ωB97M-V/SMD//B3LYP-D4 predicts that the fourth intermediate in the aqueous cleavage of the Si-N bond of Si(SiH3)(NH2)2-NHSiH3 (a cluster model of silicon-rich nitride) by HF with H3O⁺ (3 further explicit waters, etchant at 1 mol/L, its parts already together, associative path; at this point: adduct) has a Wiberg bond index of the Si–N bond to the leaving group of 0.43, an intrinsic atomic orbital partial charge on the central silicon atom of 1.45 e and a q<sub>IAO</sub>(leaving N) of -0.91 e.